DFT results

1. Cd2Zn3Te5 [I-4m2]: PET-OMat-S (machine-learned potential) (remark: without LO-TO splitting) ω_max(Γ) 183 1/cm
2. rock-salt CaO [Fm-3m], -3.6% biaxial strain in the (110) plane: GLLB-SC orientationally averaged effective hole mass (harmonic average) 1.059 m₀
3. C6H6O4 [P21], at 2 GPa: HSE06+D3 computed direct gap Eg,dir 4.602 eV
4. KBaHgSb [P-43m]: HSE06 energy at which optical absorption first reaches 10 per micrometre 1.556 eV, reflectance (589 nm) 49.52 %, real refractive index (589 nm) 4.152, real refractive index (193 nm) 1.440, Im(ñ) at 193 nm 1.837
5. H6RhY [R-3m], uniaxial [0001] strain of -1%: SevenNet-0 (machine-learned potential) average volume per atom 9 Å³ per atom
6. CaF6InV [P312]: HSE06 formation enthalpy -3.2 eV per atom
7. VSn2SSe5 [P3m1], on the lattice of TaSn2SSe5: rev-vdW-DF2 average nearest-neighbor distance 2.637 Å, mean bond length between the V site and its 6 nearest neighbours 2.566 Å
8. Pt2NiPdTe8 [P-1]: HSE06 electronic density of states near the Fermi level (within about 0.4 eV) 0.361 states/eV per atom
9. CdMgO4Sn2 [Pmm2]: rev-vdW-DF2 (remark: doubtful) average electron effective mass 0.43 m₀
10. Ni2Ti [Immm]: BEEF-vdW electronic density of states near the Fermi level (within about 0.2 eV) 0.727 states/eV per atom, mean Fermi velocity ⟨vF⟩ 2.941 10⁵ m/s
11. RbZn2Br5 [C2], on the lattice of RbZn2I5: SOGGA computed energy band gap 3.4 eV
12. AsF6NS2 [C2/m]: N12-SX computed direct gap Eg,dir 3.491 eV